First-principles data

With PBE, we obtain for a (001) film of Cu2Sb (about 12 Å thick, with Ge for the outermost Sb) an E_vac − EF of 4.4 eV.
With r2SCAN, we obtain for the (11-20) surface of KNaGe7 [P3m1] (12.6 Å film) an E_vac − EF of 2.7 eV.
Calculations on the (010) face of NbTiO4 [Cmmm] (6.7 Å thick) with r2SCAN yield an E_vac − EF of 4.0 eV.
Calculations on a 2D form of ZnSiS3 [R3m] (3L) with PBEsol (remark: doubtful) yield an E_vac − EF of 6.4 eV.